PBE gives Sm2Cr2Fe15 [R-3m] an atomic volume of 13.2 Å³/atom. PET-OMAD-S (machine-learned potential) predicts that Cd₂Zn₆S₇Se [P3m1, No. 156] has a bulk modulus B of 69 GPa. PBE0 gives 3C-SiC [F4̄3m, No. 216] (+1.5% biaxial strain in the (001) plane, other dimensions held) a computed energy band gap of 2.83 eV. In the lab, unstrained SiC (β (cubic, 3C), F-43m) shows a band gap of 2.3 eV. PBE gives In₃GaO₆ [R3, No. 146] (+1.2% biaxial strain in the (0001) plane) a lattice constant a of 5.514 Å, a cell length c of 14.28 Å, a D_calc of 6.760 g cm⁻³, a ⟨dNN⟩ of 2.086 Å, a min. O–1NN distance of 2.006 Å and a longest center-to-vertex distance in the O coordination polyhedron of 2.323 Å. PBE gives α-PbF₂ (+1% biaxial strain in the (010) plane) (remark: doubtful) a direction-averaged hole mass mh (harmonic mean) of 1.644 m_e. MACE-MPA-0 (machine-learned potential) gives MnPtNiGe [F4̄3m, No. 216] a softest optical mode frequency at q = 0 (negative if unstable) of 99.81 cm-1. PBE gives SnSi₃C₂Ge₂ [Cm, No. 8] a min. Si–1NN distance of 1.883 Å and a longest center-to-vertex distance in the Si coordination polyhedron of 2.080 Å. rVV10 predicts that GeY₃SbS₇ [P3m1, No. 156] has a D_calc of 3.814 g cm⁻³, a ⟨dNN⟩ of 2.707 Å, a lattice constant a of 4.003 Å, a cell length c of 21.50 Å and an average nearest-neighbor distance at the 6-coordinate Y site of 2.780 Å. r2SCAN gives Ba3ZrTi2O9 [Cmm2] an atomic volume of 13.6 Å³/atom. PET-OMat-S+D3(BJ) (machine-learned potential) gives Tl₂Te₅ [I4/m, No. 87] (+1.6% biaxial strain in the (110) plane) an atomic volume of 34.5 Å³/atom. r2SCAN predicts that AlIn₂GaAs₄ [P4̄2m, No. 111] has an atomic volume of 25.5 Å³/atom. LDA gives Sn₂NF [Pmn2₁, No. 31] (-1% uniaxial strain along [100]) an atomic volume of 17.4 Å³/atom. PBE gives PtCuIr [F-43m] an atomic volume of 15.8 Å³/atom. PBE predicts that an isolated sheet of Mn₂VSbTe₅ has a DOS near EF (about ±0.2 eV) of 0.630 states/eV per atom, a spin polarisation near the Fermi level of 56.51 % and a max. atomic spin moment ms of 3.970 μ_B. PBEsol gives Cu₂SiO₃ [Cmc2₁, No. 36] (remark: doubtful) a direction-averaged hole mass mh (harmonic mean) of 2.130 m_e. r2SCAN predicts that KCoMnO₄ [Pmmn, No. 59] has a max. atomic spin moment ms of 2.940 μ_B.